clean Si-Co-Si trilayer-terminated CoSi$_2$(111), surface Co atom (bonded to 7 Si, and to Br and Ti of the adsorbate; 0.3 Å below the adsorbate-free surface's top heavy atom) beside reacted TiBr4 (split into Br3Ti (on Co and Si) and Br (on Co and Si)), θ = 0.91 nm⁻² by RPBE ΔSCF on r²SCAN+rVV10 geometries (remark: its lab check passed, but had no case like this; its calibration, in a metal, may not carry over; other products may be lower) -> Co 2p3/2 binding energy (referenced to the Fermi level, calibrated to one measured line) 778.48 eV
clean Co(0001) surface, surface Co atom (bonded to 9 Co, and to 2 F of the adsorbate; 0.1 Å above the adsorbate-free surface's top heavy atom) beside the adsorbed product of the step WF5* → WF4* + F* (earlier: WF6 dissociates at its bond to F), θ = 1.19 nm⁻² by PBEsol ΔSCF on r²SCAN+rVV10 geometries (remark: its lab check passed, but had no case like this; its calibration, in a metal, may not carry over; the product may have lower forms; about the mean of a spin-split line) -> Co 2p3/2 binding energy (referenced to the Fermi level, calibrated to one measured line) 778.20 eV